Simulation summary

- Zn₃HgCsAs₃ [Pmm2, No. 25]: HSE06 theoretical band-gap energy 0.21 eV
- η-AuSn4 [Ccce], +1.6% biaxial strain in the (010) plane, other dimensions held: r²SCAN+SOC theoretical band-gap energy 0.00 eV
- Li₄HF₃ [Pm-3m, No. 221]: DD-r²SCANH theoretical band-gap energy 11.49 eV
- rock-salt cadmium sulfide [Fm-3m, No. 225], +4.5% uniaxial strain along [001], other dimensions held: HSE06 theoretical band-gap energy 1.04 eV [observed: unstrained CdS (wurtzite, zincblende): band gap = 2.42 eV (300 K, direct)]
- 6H-ZnS [P63mc]: HSE06 theoretical band-gap energy 3.31 eV [observed: band gap = 3.84 eV (6H)]
- Mo3SSe5 [P3m1]: LDA theoretical band-gap energy 0.00 eV
- SnLa₂SrO₆ [R3, No. 146]: r2SCAN theoretical band-gap energy 4.16 eV
- Ag2TaNb5O16 [P1]: r²SCAN+D3(BJ) theoretical band-gap energy 1.96 eV